When a (001) surface slab of CoNi₂ (roughly 10 Å in thickness, outermost Ni sites occupied by Si) is calculated with HSE06, the magnetic moment is 0.94 μB/atom.

We ran vdW-DF-C09 on the (0 0 1) facet of CaCrO₃ (Pnma) (5.2-Å-thick slab) (remark: not the ground state) and found that its magnetic moment is 0.40 μB/atom.